Calculated properties

SiO2(101) (α-cristobalite, single SiOH: 4.9 nm⁻²), adsorbed product of the step O-Hf(NEtMe)3* + H2O2 → O-Hf(NEtMe)2(OOH)* + HNEtMe (earlier: Hf(NEtMe)4 binds at O-H and loses NEtMe as HNEtMe), surface coverage 0.61 nm⁻² / r2SCAN on r2SCAN+rVV10 geometries (remark: the product may have lower forms) / ΔVL on adsorption with respect to the adsorbate-free substrate -0.17 eV